Calculated properties

Calculations on substitutional Cr on the Al site at a mixed-type threading dislocation with b = a + c in hexagonal Al1 N1 (P63mc, No. 186) (1/3⟨11-23⟩(1-100) slip system, dislocation line along [0001], lowest-energy core configuration found, 1 defect per 10.0 Å of dislocation length) with HSE06 on r2SCAN geometries (remark: not checked against measurements) yield a Fermi level above the bulk VBM at which the defect in the bulk changes between charge states 0 and -1 of 3.58 eV and a Fermi level above the bulk VBM at which the defect in the bulk changes between charge states -1 and -2 of 5.11 eV.